Computed values

Nb2Se [No. 129], under biaxial strain of -2% in the (001) plane | rVV10 | DOS near E_F (about ±0.2 eV) 0.795 states/eV per atom | energy difference ΔE with respect to the unstrained lattice 15.27 meV/atom | average in-plane stress (σ_xx + σ_yy)/2 (tensile > 0) -5.878 GPa
Bi2Cd2Sr [No. 164] | PBEsol | DOS near E_F (about ±0.2 eV) 0.060 states/eV per atom | shear modulus (VRH average) 12.13 GPa | VRH Young's modulus 32.85 GPa | elastic stiffness coefficient c11 66.36 GPa | elastic stiffness coefficient c12 29.42 GPa | elastic stiffness coefficient c13 23.22 GPa
MnMo2S2Se4 [No. 156] | rVV10+SOC (remark: not the ground state; doubtful: the run may have ended in a false, metastable or unconverged electronic or spin state) | DOS near E_F (about ±0.2 eV) 0.433 states/eV per atom | maximum local spin moment 2.028 μB | highest atom-resolved orbital moment m_L in absolute value 0.027 μB
Cr2Cu5Ni [I4/mmm], on the lattice of Cr2Co5Ni | r2SCAN | DOS near E_F (about ±0.2 eV) 0.393 states/eV per atom | electron spin polarization in an energy window around E_F 29.22 % | maximum local spin moment 3.352 μB
Mo2In2C [P63/mmc], +2% biaxial strain in the (0001) plane, other dimensions held | BEEF-vdW | DOS near E_F (about ±0.2 eV) 0.625 states/eV per atom | energy difference ΔE with respect to the unstrained lattice 11.93 meV/atom | average in-plane stress (σ_xx + σ_yy)/2 (tensile > 0) 5.167 GPa
Ca2Ru2Zn [Immm] | rev-vdW-DF2 | DOS near E_F (about ±0.2 eV) 0.412 states/eV per atom
InAl3N2As2 [Cmm2] | LDA | DOS near E_F (about ±0.2 eV) 0.230 states/eV per atom
ordered Ga2S0.5Se0.5Te2 [No. 160] | rev-vdW-DF2 | DOS near E_F (about ±0.2 eV) 0.385 states/eV per atom
Mn2Se3 [R-3] | PBEsol | DOS near E_F (about ±0.2 eV) 0.633 states/eV per atom | maximum local spin moment 2.648 μB
YGe [No. 194], starting prototype: NiAs | SCAN | DOS near E_F (about ±0.2 eV) 0.802 states/eV per atom | Fermi-surface average of v_F 4.406 10⁵ m/s
Y4CoCuS2 [Amm2], +3% biaxial strain in the (001) plane | PBEsol | DOS near E_F (about ±0.2 eV) 0.622 states/eV per atom | energy difference ΔE with respect to the unstrained lattice 19.54 meV/atom | average in-plane stress (σ_xx + σ_yy)/2 (tensile > 0) 4.893 GPa
CV2 [No. 164], under biaxial strain of -2% in the (11-20) plane | AM05 | DOS near E_F (about ±0.2 eV) 0.543 states/eV per atom | Fermi-surface average of v_F 2.228 10⁵ m/s
PtMn8 [I4/mmm] | PBEsol | DOS near E_F (about ±0.2 eV) 1.295 states/eV per atom
1T-ZrTe2, ε_[1-100] = +0.8%, uniaxial | HSE06+D3(BJ) | DOS near E_F (about ±0.2 eV) 0.126 states/eV per atom
IrMn2N [No. 187] | TASK (remark: doubtful: a missing or small moment may come from starting with too little spin, or none) | DOS near E_F (about ±0.2 eV) 0.996 states/eV per atom | Fermi-surface average of v_F 3.171 10⁵ m/s
Hf2RuPt3Si4 [P-4m2], at 15 GPa | PBEsol | DOS near E_F (about ±0.2 eV) 0.318 states/eV per atom
V2FeIr3 [Cmmm] | TM (remark: doubtful) | DOS near E_F (about ±0.2 eV) 0.648 states/eV per atom | electron spin polarization in an energy window around E_F -28.91 % | maximum local spin moment 2.179 μB
SnGaInPt3La3 [No. 6], under biaxial strain of -3% in the (100) plane | r²SCAN+SOC | DOS near E_F (about ±0.2 eV) 0.538 states/eV per atom
Pd2MnGa [Fm-3m] | r²SCAN-L | DOS near E_F (about ±0.2 eV) 0.469 states/eV per atom | Fermi-surface average of v_F 6.862 10⁵ m/s | electron spin polarization in an energy window around E_F -18.93 % | maximum local spin moment 3.975 μB
Zr4SiN5 [No. 166], at 4 gigapascals | optPBE-vdW | DOS near E_F (about ±0.2 eV) 0.360 states/eV per atom
PdPt7 [No. 225], under biaxial strain of +1.5% in the (001) plane | TM | DOS near E_F (about ±0.2 eV) 1.855 states/eV per atom | energy difference ΔE with respect to the unstrained lattice 4.738 meV/atom | average in-plane stress (σ_xx + σ_yy)/2 (tensile > 0) 3.143 GPa
CoNiP [P4/nmm], +3% biaxial strain in the (100) plane | LDA (remark: doubtful: the average over energy may be far from the value at the Fermi level itself, and can even change the other way) | DOS near E_F (about ±0.2 eV) 0.247 states/eV per atom
GaAu6Ag2Sb [No. 5] | HSE06 | DOS near E_F (about ±0.2 eV) 0.220 states/eV per atom
Al3PtCo2 [No. 123] | PBEsol | DOS near E_F (about ±0.2 eV) 0.332 states/eV per atom | shear modulus (VRH average) 99.31 GPa | VRH Young's modulus 255.1 GPa | elastic stiffness coefficient c11 360.4 GPa | elastic stiffness coefficient c12 83.98 GPa | elastic stiffness coefficient c13 160.0 GPa